First-principles data

hydroxylated hexagonal La2O3(0001), with 10.0 OH per nm², C atom (in C2H5Zn; bonded to 3 H and C) of the adsorbed product of the step O-H* + ZnEt2 → O-ZnEt* + C2H6, coverage 0.83 per nm²
functional: HSE06 ΔSCF on r²SCAN+rVV10 geometries
remark: its lab check passed, but had no case like this; one of several forms of this termination; the surface is metastable, as it has a lower form; the product may have lower forms; a little less sure, as it converged slowly
core-level C 1s binding energy (from the vacuum level of the adsorbate-free surface, calibrated to one measured line): 288.75 eV

amorphous SiO2 bearing 4.1 OH groups per square nanometer, C atom (in a molecule with no bond to the surface; bonded to 2 H, N and C) of intact adsorbed HNEtMe, coverage 0.69 × 10¹⁴ cm⁻²
functional: r²SCAN ΔSCF on r²SCAN+rVV10 geometries
remark: its lab check passed, but had no case like this; one small patch, and a learned potential made the glass; the surface is metastable, as it has a lower form; at best metastable, as a reacted form is lower
core-level C 1s binding energy (from the vacuum level of the adsorbate-free surface, calibrated to one measured line): 291.45 eV

clean m-HfO2(001), C atom (bonded to H, 2 C and Ru; one of 8 alike) of intact adsorbed RuCp2, coverage 0.95 × 10¹⁴ cm⁻²
functional: PBEsol ΔSCF on r²SCAN+rVV10 geometries
remark: its lab check passed, but had no case like this; the surface is metastable, as it has a lower form; a bond of the surface opens
core-level C 1s binding energy (from the vacuum level of the adsorbate-free surface, calibrated to one measured line): 290.74 eV

bare rutile TiO2(110), C atom (in C5H7O2; bonded to O and 2 C; one of 2 alike) of reacted acetylacetone (enol) (split into C5H7O2 (on Ti) and H (on O)), coverage 0.87 per nm²
functional: HSE06 ΔSCF on r²SCAN+rVV10 geometries
remark: other products may be lower
core-level C 1s binding energy (from the vacuum level of the adsorbate-free surface, calibrated to one measured line): 293.11 eV